Simulation summary

Ta2GeB (P63/mmc); SCAN; enthalpy of formation: -0.50 eV per atom